Simulation summary

r²SCAN predicts that strontium vanadium oxide (Sr5V6O18) (space group #7) has a formation enthalpy of -2.89 eV per atom.
HSE predicts that Al2CO (aluminum monoxycarbide) (space group #122) has a calculated E_g^dir of 3.28 eV.